Simulation summary

crystal & space group & theory & remark & result \\
\hline
Ag2HgSnTeS3 & #8 & r2SCAN+SOC & The undoped crystal's own electrons and holes change the coefficient by 10 μV/K or more up to 10¹⁹ per cm³ at 300 K, up to 10²⁰ at 600 K and up to 10²⁰ at 900 K, and the second set's often at heavier doping and lower temperature too. Those values, of which some even have their sign reversed, hang on the gap, and on giving electrons and holes the same relaxation time. r2SCAN usually makes a gap too narrow. HSE06 gives these bands a gap of 0.66 eV & intrinsic Seebeck coefficient along the direction of highest electrical conductivity at 300 K -26 μV/K; intrinsic Seebeck coefficient along the direction of highest electrical conductivity at 600 K 25 μV/K; intrinsic Seebeck coefficient along the direction of highest electrical conductivity at 900 K 39 μV/K; S (undoped, second-best conducting axis, 300 K) -187 μV/K; S (undoped, second-best conducting axis, 600 K) -132 μV/K; S (undoped, second-best conducting axis, 900 K) -128 μV/K \\
SrYAgTe2Se & #63 & HSE06+SOC & - & S (undoped, 900 K) -17 μV/K \\
Ga5P3Se3 & Pmm2 & HSE06+SOC & - & S (undoped, 900 K) -508 μV/K \\
chalcopyrite CuInS2 & I-42d & r2SCAN+SOC & The undoped crystal's own electrons and holes change the coefficient by 10 μV/K or more up to 10¹⁹ per cm³ at 600 K and up to 10²⁰ at 900 K, and the second set's often at heavier doping and lower temperature too. Those values, of which some even have their sign reversed, hang on the gap, and on giving electrons and holes the same relaxation time. r2SCAN usually makes a gap too narrow. HSE06 gives these bands a gap of 1.19 eV & S (undoped, 300 K) -460 μV/K; S (undoped, 600 K) -210 μV/K; S (undoped, 900 K) -137 μV/K \\